## BaAg3Sn (I4mm, #107)
r²SCAN results
ρλ product along the least favorable axis: 28.8 ×10⁻¹⁶ Ω m²

## Ti6RhSe2 (P-62m)
r²SCAN results
ρλ product along the least favorable axis: 40.7 ×10⁻¹⁶ Ω m²

## Hf4SiN2 (Cmcm, #63)
r²SCAN results
ρλ product along the least favorable axis: 38.2 ×10⁻¹⁶ Ω m²

## NiAu3Sn6 (P21/c)
r²SCAN results
ρλ product along the least favorable axis: 21.3 ×10⁻¹⁶ Ω m²

## Sr2MgIr (R3m, #160)
r²SCAN+rVV10 results
ρλ product along the least favorable axis: 21.7 ×10⁻¹⁶ Ω m²

## Mg2IrIn (P63/mmc)
r²SCAN results
ρλ product along the least favorable axis: 13.9 ×10⁻¹⁶ Ω m²

## YNiRhGa2 (I-4m2, #119)
r²SCAN results
ρλ product along the least favorable axis: 17.4 ×10⁻¹⁶ Ω m²

## La3Ni2Zn9 (Immm, #71)
r²SCAN results
ρλ product along the least favorable axis: 26.2 ×10⁻¹⁶ Ω m²

## SrRu2Ge2 (Fddd)
r²SCAN results
ρλ product along the least favorable axis: 124 ×10⁻¹⁶ Ω m²

## Ba8Rh3RuO16 (I4/mmm)
r²SCAN results
ρλ product along the least favorable axis: 919 ×10⁻¹⁶ Ω m²
spin polarization of the current: -77 %

## La4PdPTe2 (P2/m, #10)
r²SCAN+rVV10 results
ρλ product along the least favorable axis: 59.7 ×10⁻¹⁶ Ω m²

## CaMg3Rh4 (P4/mmm, #123)
r²SCAN results
ρλ product along the least favorable axis: 9.89 ×10⁻¹⁶ Ω m²

## AlBC (P-6m2, #187)
r²SCAN results
ρλ product along the least favorable axis: 32.5 ×10⁻¹⁶ Ω m²

## Au2SnGe (R-3m, #166)
r²SCAN results
ρλ product along the least favorable axis: 7.10 ×10⁻¹⁶ Ω m²

## MnTiN2 (Pnma, #62)
r²SCAN results
ρλ product along the least favorable axis: 459 ×10⁻¹⁶ Ω m²

## Hf6WZn5 (Cmmm, #65)
r²SCAN results
ρλ product along the least favorable axis: 30.0 ×10⁻¹⁶ Ω m²